Simulation summary

[r²SCAN] 4H-silicon carbide, Mg_{Si}–S_{C} center: binding energy (positive if they attract) (Mg_Si(-1) + S_C(+2) → Mg_Si–S_C(+1)) = 1.86 eV, binding energy (positive if they attract) (Mg_Si(-2) + S_C(+2) → Mg_Si–S_C(0)) = 2.58 eV
[r²SCAN+rVV10] tetragonal BeSiSb2 [I-42d], (101) facet, half a plane of Sb termination above Be, from the bulk band edges: ionization potential = 4.44 eV
[HSE] orthorhombic HgMg2S3 [Fdd2], Fe_{Mg} defect, 8a position with (x, y, z) = (0, 0, 0): transition level above valence band (+1/0) = 1.08 eV, transition level below conduction band (+1/0) = 1.67 eV
[r²SCAN] Ca2ZnSi3 [Fmmm], (111) surface, ending in 2 Si over 2 Ca: surface energy = 0.77 J/m²